First-principles data

1. GaAlSb2 (P-4m2): G₀W₀@HSE06 smallest direct quasiparticle gap from G0W0 on top of HSE06 1.48 eV, Eg^dir − Eg (HSE06+G0W0) 0.15 eV
2. Sc2MgO4 (Fd-3m, #227): AFQMC on cohesion (against r²SCAN) cohesive energy correction ΔE_coh from AFQMC -0.04 eV per atom
3. AlLi3F6 (Pna2_1, #33): HSE06 computed direct band gap 10.70 eV
4. Al8Sb7P (F-43m): HSE06 ΔHf -0.31 eV per atom